PBEsol on HSE06 geometries predicts that Cu on the Si site in zinc-blende SiGe (an ordered alloy, charge 0, spin 1/2, about Cs symmetry, nucleus: Si with 4 Ge at 2.40 Å, 6.07 Å from the atom with the most spin) (remark: not the lowest state that a search found; not HSE06's ground state; probably depends on the cell's size; a mean over unlike nuclei or directions; sensitive to the k-mesh; the isotropic part lacks core polarization) has an A_iso(²⁹Si) of -5.92 MHz and a ²⁹Si dipolar hyperfine coupling T (A∥ = a_iso + 2T) of -1.86 MHz.
r²SCAN-D4//ωB97X-D3(BJ) gives the gas-phase dissociation Ir(MeCp)(CO) → Ir(CO) + MeCp (remark: not checked against measurements; a ground state's spin is unsure) a bond dissociation energy (BDE) at 0 K of 3.21 eV.
DFT-r2SCAN gives an In atom (bonded to 5 O; to 6 O without the defect; 2.07 Å from the defect) at an O vacancy (charge 0; the missing O was bonded to 2 In and 2 Zn; nearest metals In at 1.7 Å, Zn at 1.9 Å, In at 2.1 Å, Zn at 2.1 Å and Ga at 3.4 Å) in InGaZnO4 (amorphous, low density, 5.24 g/cm³) (remark: such values missed their lab check, which had only other elements; a learned potential made the glass) a ¹¹⁵In C_Q of -201 MHz and an EFG asymmetry parameter η of 0.72.
r²SCAN+rVV10 gives the reaction O-WF5* + H2O2 → O-WF4(OOH)* + HF (co-reactant's ligand exchange; following O-H* + WF6 → O-WF5* + HF; the grafted W is bonded to one O of the surface) on α-cristobalite SiO2(101) with 4.9 single silanols per nm² (1.63 nm² cell) (remark: this method missed its lab check on barriers; a lower path may exist) a transition-state energy relative to the adsorbed state of 0.80 eV, an ETS relative to separated reactants of 0.05 eV, a ΔE‡_rev (adsorbed products) of 0.01 eV and an overall activation energy, largest rise from any state to a later one, with desorption included of 1.06 eV.
LC-ωPBE-D3(BJ)/SMD//B3LYP-D4 predicts that the aqueous cleavage of the Si-H bond of Si(BH3⁻)(SiH3)(OH)-H (a cluster model of silicon with boron) by HF (extra explicit waters: 3, etchant: 1 M, mechanism: associative) (remark: this method missed its lab check) has an effective activation Gibbs energy at 25 °C (maximum rise above the lowest preceding minimum, reactants included) of 110.9 kJ/mol and a log10 of the Eyring rate constant per bond (s⁻¹) at 25 °C and 1 M etchant of -6.6.
harmonic transition-state theory on r²SCAN+rVV10//rev-vdW-DF2 predicts that the reaction Si(CH3)2(OC(CF3)(CHC(CF3)(O)))* → Si(CH3)(OC(CF3)(CHC(CF3)(O)))* + CH3* on Ir(111) (remark: the same calculation in rev-vdW-DF2 missed its lab check on barriers) has a log10 of the forward rate coefficient in s⁻¹ at 200 °C of 8.6, a log10 of the forward rate coefficient in s⁻¹ at 300 °C of 9.3, a log10 of the forward rate coefficient in s⁻¹ at 400 °C of 9.7 and a common logarithm of the rate constant of the back reaction in s⁻¹ per site, at 300 °C and unit coverages of 4.6.
CCSD(T)//ωB97X-D3(BJ) predicts that the gas-phase electron–TaH3 collision process yielding the TaH2⁺ fragment ion, a neutral H atom and 2 free electrons (remark: not checked against measurements) has a thermochemical onset at 0 K of 10.55 eV.
CCSD(T)//ωB97X-D3(BJ) gives electron-impact dissociative attachment of SnF2Br2 gas forming SnFBr2 and F⁻ (remark: not checked against measurements) a thermochemical onset at 0 K of 1.32 eV.
DFT-PBEsol predicts that amorphous ZrSi2 (a-ZrSi2) (melt-and-quench method) (remark: a learned potential made the glass) has a representative Zr-to-nearest-Zr distance of 3.22 angstrom, a typical d(Zr–nearest Si) of 2.67 angstrom and a representative Si-to-nearest-Si distance of 2.42 angstrom.
r²SCAN+rVV10//rev-vdW-DF2 predicts that an adlayer of N(CH3)2 on W(110) (1.14 nm² cell) (remark: a forced packing, past saturation) has an E_f/adsorbate (mean) at 6.1 per nm², gas references CH4, NH3 and H2 of 1.40 eV and an E_f/adsorbate (mean) at 7.0 per nm², gas references CH4, NH3 and H2 of 2.04 eV.
transition-state theory on ωB97M-V//r²SCAN+rVV10 gives the reaction O-H* + HfCp(OMe)3 → O-Hf(C5H5)(OMe)2* + MeOH (HfCp(OMe)3 = (cyclopentadienyl)trimethoxohafnium) at a full inhibitor layer of bis(dimethylamino)dimethylsilane (bound by SiMe2(NMe2)2 + H* → SiC4H12N* + C2H7N; 1.7 per nm²), less one molecule per cell, on amorphous HfO2 with 6.7 OH per 100 Å² of surface (at a gas pressure of 10 Pa, in a 1.19 nm² simulation cell) (remark: not checked against measurements; one patch of a glass that a learned potential made; with estimated vibrations) an Arrhenius activation energy for reaction from the adsorbed state (250 °C) of 0.50 eV, a decadic logarithm of the rate coefficient in s⁻¹ for reaction out of the adsorbed state at 250 °C of 8.3, a log10(k_rev/s⁻¹) at 250 °C of 12.8 and a log10 of the reactive sticking coefficient at 250 °C of 0.0.
LAK on r²SCAN geometries predicts that tellurium-doped 3C-SiC (F-43m) with [Te_Si] = 7.6×10²⁰ cm⁻³ (1.56% of that sublattice) (neutral dopants on a regular lattice, r2SCAN cell of the dopant-free crystal, SOC off) (remark: not checked against measurements) has a number of free electrons donated by each dopant atom of 2.
r²SCAN+rVV10//rev-vdW-DF2 predicts that the step H2* + Cl* → HCl* + H* on the (111) facet of Rh (remark: not checked against measurements; the slab's lower magnetic state isn't used) has a reaction energy at infinite separation of the adsorbed species of 1.11 eV.
r²SCAN on r²SCAN+rVV10 geometries predicts that a P atom (bonded to 4 Mo of the surface) of reacted PCl3 (split into P (on Mo) and 3 × Cl (on Mo)) on clean Mo(110) surface (adsorbate coverage of 0.89 per nm²) (remark: other products may be lower) has a net Bader charge of the phosphorus atom in the ground state of -0.73 e, an atoms-in-molecules (AIM) charge on P with the core vacancy present and its charge counted of -0.85 e and an adsorbate Bader electron gain in the core-hole state (overstates charge transfer) of 1.13.
r²SCAN+rVV10 with spin–orbit coupling predicts that hafnium atom replacing molybdenum in a free-standing 2H-MoS2 monolayer (remark: such values missed their lab check) has an ε(2-/-) − Ev of 1.66 eV, an Ec − ε(2-/-) of 0.07 eV and a position of the -1/-2 defect transition level relative to E_vac of -4.47 eV.
B2GP-PLYP-D3(BJ)//ωB97X-D3(BJ) predicts that the Co(O2CH)⁺ + O2CH + 2e⁻ channel in electron ionization of gas-phase Co(O2CH)2 (remark: not checked against measurements) has a thermochemical onset at 0 K of 12.63 eV.
DFT-HSE06 predicts that tungsten atom replacing molybdenum in a free-standing 2H-MoSe2 monolayer has a ground-state charge for electron chemical potential at midgap of 0.00 e and an exclusively stable charge state of 0.00 e.
DFT-r2SCAN predicts that Fe-doped polar orthorhombic ZrO2 (Pca2₁) with Fe on 18.8% of cation sites and charge-compensating vacancies on 4.69% of O sites (unstressed, disorder represented by a single Zr26Fe6O61 quasirandom cell) has a mean static relative permittivity at constant strain of 29.5, a clamped static relative permittivity along a (long axis) of 22.5, a static relative permittivity εr along the b axis at constant strain of 28.8 and an εc at fixed strain (static, polar axis) of 37.0.
RPBE//r²SCAN+rVV10 gives the reaction Ru(dmbd)(CO)3 → Ru(dmbd)(CO)2* + CO* (dissociative adsorption; dmbd = 2,3-dimethylbutadiene) on Ru(0001)-(2×2)-O surface (0.25 ML, hcp sites) (1.01 nm² surface cell) (remark: not checked against measurements) a pre-reaction adsorption energy, negative when bound of -0.27 eV, an energy of the product relative to the separated reactants of -0.38 eV and a product energy referenced to the separated reactants, at the energetically preferred site found of -0.80 eV.
B2GP-PLYP-D3(BJ)//ωB97X-D3(BJ) gives the gas-phase reaction e + Se(NH2)2 → NH2⁺ + Se(NH2) + 2e (remark: not checked against measurements) a thermochemical onset at 0 K of 13.32 eV.
DLPNO-CCSD(T)/CBS//B3LYP-D4 plus ωB97M-V/SMD solvation predicts that the aqueous cleavage of the Si-N bond of Si(NHSiH3)3-NH2 (a cluster model of silicon nitride) by F⁻ (3 further explicit waters, etchant at 1 mol/L, associative path) (remark: this method missed its lab check) has a free energy of the pre-reaction complex with respect to the isolated reactants at 25 °C of 30.0 kJ/mol, a free energy of the Si–F bond-forming transition state TS1 relative to the isolated reactants at 25 °C of 58.7 kJ/mol, a G_rel of the 1st intermediate (adduct, T = 25 °C, referenced to separated reactants) of 44.7 kJ/mol, a relative free energy at 25 °C of the adduct formed as the second intermediate, with the sum of the isolated reactants set to zero of 37.7 kJ/mol, a Gibbs energy ΔG of the Si–N bond-breaking transition state TS3 at 25 °C referenced to infinitely separated reactants of 64.8 kJ/mol and a free energy of the product complex with respect to the isolated reactants at 25 °C of -13.9 kJ/mol.
RPBE on r²SCAN+rVV10 geometries gives one Re atom on free-standing nanoporous graphene with a H-terminated one-ring pore (6 C atoms removed, 6 rim atoms each bonded to one H) (remark: not checked against measurements; a trap on the path costs more to leave; assumes that the spin changes freely) a trans-sheet penetration energy barrier measured from the as-landed position of 0.61 eV.
B3LYP-D4/C-PCM with no outer waters gives [Ta(H3SiO4)(OH)4(H2O)] (solvent: water) (distorted octahedral, singlet, ligand bound by 1 O, protonated at O ×3; ligand, in any protonation state: silicate) an O–H bond length for the most positively charged H of 0.971 angstrom, a ZPE correction of 324.6 kJ/mol and a CN of Ta of 6.
DFT-r2SCAN gives Ti-for-Ni substitution at the (110) twin interface in MnP-type NiSi (substitutional at a Ni site 2.7 Å from the GB plane, one solute per 0.68 nm²) (remark: not checked against measurements) a bulk-to-segregation-site energy difference for the solute, substitutional in bulk NiSi as reference (negative = exothermic segregation) of -0.38 eV.